Compound, Space group, Case, Theory, Result
Cu₄ZnAl₅ intermetallic, P-3m1, (11-20) face, the study of adsorption in HSE06+D4 (starting from r2SCAN's structures), HSE06-D4 E_ad of Cl -1.548 eV
SrIn intermetallic, Fdd2, -, r²SCAN, calculated bandgap 0.00 eV
W₄Mo intermetallic, I4/m, (312) face, r²SCAN, surface energy γ 3.60 J/m2
scandium antimonide (Sc₄Sb₃), I-43d, (411) face, r²SCAN, surface energy γ 1.00 J/m2